Within BEEF-vdW, ordered ZnS0.25Se0.5Te0.25 (I-42m, tetragonal) is found to have a hole conductivity effective mass (directional harmonic mean) of 0.258 m0, a G_Hill of 26.47 GPa, a VRH-averaged elastic modulus E of 68.13 GPa, a C11 of 75.99 GPa and a C12 of 41.87 GPa.